First-principles data

C on O's site with added H near the interface of amorphous Al2O3 on β-Ga2O3(-201), 0.8 Å into the β-Ga2O3 from interface 1
functional: DFT-HSE06
remark: one site in one model; the passivant doesn't stay bonded at the defect; the defect moves or rebonds away from this site; includes a wider rearrangement of the stack; an unsure charge correction; this method missed its lab check
transition level above valence band of β-Ga2O3 (+7/+5): 2.46 eV